Computed values

| formula | space group | functional | result |
|---|---|---|---|
| trigonal Ba3Ge2MgO8 | P-3, trigonal | DFT (r2SCAN) | theoretical density 5.62 g/cc; E_coh 5.42 eV per atom |
| triclinic AlCu2InS3Se | P1, triclinic | DFT (r2SCAN) | theoretical density 4.50 g/cc; energy relative to competing phases 26 meV per atom; E_coh 3.90 eV per atom |